Computed values

compound & space group & case & functional & remark & result \\
\hline
monoclinic HfO2 & P21/c & interstitial Au, net spin 0 μB at charge +3 and 1 μB at charge +2 & r2SCAN & one charge is never the lowest (negative U); the host also self-traps holes; such energies were too low in their lab check & E$_{em}$ for hole capture at q = +2 (vertical, if radiative) 0.30 eV; vertical hole photoionization energy of the defect in charge state +3 2.74 eV \\
gaseous VI & - & - & ωB97M-V//PBE0-D3(BJ) & - & energy of the broken-symmetry triplet relative to the quintet 60.9 kJ/mol \\
bare Co(0001) slab & - & S atom (in C2H5S; bonded to C, and to 3 Co of the surface) of the adsorbed product of the step EtSH → SEt* + H* (EtSH dissociates at a bond to H), adsorbate coverage of 1.19 per nm² & RPBE ΔSCF on r2SCAN+rVV10 geometries & not checked against measurements; the product may have lower forms & core-level S 2p3/2 binding-energy shift (relative to S bonded to H and C in gaseous EtSH, after adding the adsorbate-free surface's work function) -2.17 eV \\
ZrBr$_{4}$⁺ → Br⁺ + ZrBr$_{3}$ in the gas phase & - & - & ωB97M-V//ωB97X-D3(BJ) & not checked against measurements & dissociation energy D_0 5.40 eV \\